Calculated properties

Calculations on the homogeneous gas reaction Al(CH<sub>3</sub>)<sub>2</sub>Cl + CF<sub>3</sub> → Al(CH<sub>2</sub>)(CH<sub>3</sub>)Cl + CHF<sub>3</sub> (abstraction route) with ωB97X-D3(BJ) yield a Hirshfeld partial charge on the Al atom of the first product of 0.55 e, a length of the new carbon–hydrogen bond in the second reaction product of 1.10 angstrom, a MBO of the newly formed C–H bond in product 2 of 0.99 and a C Hirshfeld charge (product 2) of 0.21 e.